Computed values

wurtzite-derived Zn2PN3 by r2SCAN (remark: doubtful) => formation enthalpy -0.6 eV/atom
Au1 La3 O6 (P2/m) by vdW-DF2 => electron band mass 1.45 m_0
AcMnTeO6 (P-31c) by r2SCAN => spin polarization around the Fermi energy 100 %, largest local spin magnetic moment μ_spin 3.759 Bohr magnetons, configurational energy (P312 ordering taken as zero) -0.486 meV/atom
Ca1 La2 O4 (Fd-3m) by r2SCAN => electron band mass 0.89 m_0
Na2ScTiS4 (P2/m) by PBEsol+DMFT => largest local d moment surviving at long times in the paramagnet 0.777 Bohr magnetons, largest equal-time local magnetic moment of any d shell 1.500 Bohr magnetons, quasiparticle mass enhancement factor m*/mb 2.222
ordered Ge0.5Sn0.5ZrC (I-4m2) by PET-OMat-S (machine-learned potential) (remark: without LO-TO splitting) => maximum zone-center phonon frequency (no LO-TO splitting) 621 1/cm
S3 Zr2 (C2/m) by PBEsol => cell volume per atom 20 A^3/atom
Fe6 Ir1 W1 (P4/mmm) by PBEsol => formation enthalpy 0.0 eV/atom
Co2 W1 Zn1 (P4/mmm) by SevenNet-l3i5 (machine-learned potential) (remark: doubtful: it relaxed to a cell whose proportions differ from the given one's by over 8%; without LO-TO splitting) => maximum zone-center phonon frequency (no LO-TO splitting) 302 1/cm
δ-Pd2Al3 (P-3m1), -1% uniaxial strain along [1-100] by PBEsol => cell volume per atom 16 A^3/atom
Al2 Cl2 S1 Se1 (Pm), +2.4% uniaxial strain along [010], other dimensions held by rev-vdW-DF2 => lowest photon energy hν with α ≥ 10 μm⁻¹ 4.126 eV, optical reflectivity at a wavelength of 589 nm 14.39 %, refractive index at 589 nm 2.222, 589 nm extinction coefficient 0.000, refractive index at 193 nm 1.855, 193 nm extinction coefficient 1.440
Br2 O6 Sb4 Sr1 (I4/mmm), -1.5% biaxial strain in the (001) plane by HSE06+D3 => calculated E_gap 1.4 eV